compound & space group & case & functional & remark & result \\
\hline
W$_{2}$TiS$_{2}$Se$_{4}$ & P3m1 & uniaxial strain ε = -2.4% along [11$\bar{2}$0] & r2SCAN+D3(BJ) & - & N(E) within ~0.2 eV of E$_{F}$ 0.227 states/eV per atom; strain energy 6.875 meV/atom; uniaxial tensile stress (negative in compression) -4.519 GPa \\
CuInSn & F$\bar{4}$3m & under uniaxial strain of +2% in the [100] direction, other dimensions fixed & PBEsol & - & N(E) within ~0.2 eV of E$_{F}$ 0.370 states/eV per atom; mean Fermi velocity ⟨v$_{F}$⟩ 11.64 10⁵ m/s; strain energy 2.259 meV/atom; uniaxial tensile stress (negative in compression) 1.881 GPa \\
Ag$_{5}$Al$_{4}$ & Immm & (010) plane strained biaxially by +2.4%, remaining dimensions unchanged & LDA & - & N(E) within ~0.2 eV of E$_{F}$ 0.377 states/eV per atom \\
BaNi2Si & R3m & - & r2SCAN+rVV10 & - & N(E) within ~0.2 eV of E$_{F}$ 0.788 states/eV per atom \\
PbGe$_{3}$C$_{2}$ & P3m1 & - & LDA & doubtful & N(E) within ~0.2 eV of E$_{F}$ 0.124 states/eV per atom \\
Co$_{4}$Pd$_{3}$Pt$_{2}$ & C2/m & - & LDA & - & N(E) within ~0.2 eV of E$_{F}$ 1.028 states/eV per atom; spin polarization ratio near the Fermi energy -60.74 %; highest spin moment of any atom 1.839 Bohr magnetons \\
CoPtNi$_{2}$Al$_{4}$ & I4mm & - & MS-B86bl & - & N(E) within ~0.2 eV of E$_{F}$ 0.597 states/eV per atom \\
Ca$_{2}$Pd$_{6}$Ga & C2/m & uniaxial strain ε = +2% along [100] & HSE06 & - & N(E) within ~0.2 eV of E$_{F}$ 0.243 states/eV per atom; strain energy 1.778 meV/atom; uniaxial tensile stress (negative in compression) 1.577 GPa \\
Nb$_{2}$CoAl$_{4}$ & Cm & - & r2SCAN+rVV10 & - & N(E) within ~0.2 eV of E$_{F}$ 0.399 states/eV per atom; spin polarization ratio near the Fermi energy -3.34 %; highest spin moment of any atom 1.504 Bohr magnetons \\
CoTi$_{3}$Cu$_{4}$ & P4mm & [110], [001] shear strain component = +5.4% & r²SCAN & - & N(E) within ~0.2 eV of E$_{F}$ 0.952 states/eV per atom; strain energy 8.675 meV/atom; shear stress component 3.938 GPa \\
Sc$_{2}$CoGa & P4/mmm & - & r²SCAN & - & N(E) within ~0.2 eV of E$_{F}$ 0.460 states/eV per atom; mean Fermi velocity ⟨v$_{F}$⟩ 4.406 10⁵ m/s; spin polarization ratio near the Fermi energy 15.94 %; shear modulus (VRH average) 53.40 GPa; Young's modulus (Voigt–Reuss–Hill average) 134.0 GPa; elastic stiffness c11 142.0 GPa \\
EuCu$_{2}$Si$_{2}$ & I4/mmm & - & PBEsol & - & N(E) within ~0.2 eV of E$_{F}$ 1.336 states/eV per atom; spin polarization ratio near the Fermi energy 76.27 %; highest spin moment of any atom 6.393 Bohr magnetons \\
MnGaAl$_{3}$ & Imma & ε$_{biax}$ = -0.75% in the (001) plane & PBEsol & - & N(E) within ~0.2 eV of E$_{F}$ 0.435 states/eV per atom; spin polarization ratio near the Fermi energy -3.33 %; highest spin moment of any atom 0.612 Bohr magnetons; strain energy 1.459 meV/atom; mean in-plane stress (negative in compression) -1.991 GPa \\
WP2 & Cmc21 & +6.75% shear strain between [001] and [100] & rSCAN & - & N(E) within ~0.2 eV of E$_{F}$ 0.168 states/eV per atom \\
Fe$_{6}$GaSi & R$\bar{3}$m & - & r²SCAN & - & N(E) within ~0.2 eV of E$_{F}$ 0.783 states/eV per atom; spin polarization ratio near the Fermi energy -52.54 %; highest spin moment of any atom 2.598 Bohr magnetons \\
V$_{6}$Cu$_{3}$Ag & Amm2 & ε$_{biax}$ = -2% in the (100) plane & PBEsol & - & N(E) within ~0.2 eV of E$_{F}$ 0.762 states/eV per atom; strain energy 11.50 meV/atom; mean in-plane stress (negative in compression) -7.483 GPa \\
Fe$_{3}$Pt$_{2}$Ni & C2/m & external pressure of 9 GPa & PBEsol & - & N(E) within ~0.2 eV of E$_{F}$ 0.715 states/eV per atom; spin polarization ratio near the Fermi energy -39.46 %; highest spin moment of any atom 2.752 Bohr magnetons \\
V2Au2Al3Ga & Fmmm & on the lattice of Ti2Au2Al3Ga & PBEsol & - & N(E) within ~0.2 eV of E$_{F}$ 0.598 states/eV per atom \\
Mn$_{6}$FeGaO$_{2}$ & Fm$\bar{3}$m & keeping the Mn$_{6}$FeGaN$_{2}$ lattice & PBEsol & - & N(E) within ~0.2 eV of E$_{F}$ 0.821 states/eV per atom; spin polarization ratio near the Fermi energy -2.56 %; highest spin moment of any atom 2.388 Bohr magnetons \\
PtPd3Ge2 & P-6m2 & - & N12 & - & N(E) within ~0.2 eV of E$_{F}$ 0.478 states/eV per atom \\
RbIn$_{2}$TiCl$_{6}$ & R3 & - & r²SCAN & - & N(E) within ~0.2 eV of E$_{F}$ 0.496 states/eV per atom; spin polarization ratio near the Fermi energy 100 %; highest spin moment of any atom 0.819 Bohr magnetons \\
Ir3CuAl3 & R3m & -3.6% biaxial strain in the (10-10) plane, other dimensions held & vdW-DF-C09 & - & N(E) within ~0.2 eV of E$_{F}$ 0.571 states/eV per atom \\
Ni$_{2}$CuSn$_{4}$ & R$\bar{3}$m & ε$_{biax}$ = +2% in the (0001) plane & OFR2 & - & N(E) within ~0.2 eV of E$_{F}$ 0.362 states/eV per atom \\
AlAg3 & Pm-3m & - & r2SCAN+rVV10 & - & N(E) within ~0.2 eV of E$_{F}$ 0.278 states/eV per atom; mean Fermi velocity ⟨v$_{F}$⟩ 12.67 10⁵ m/s \\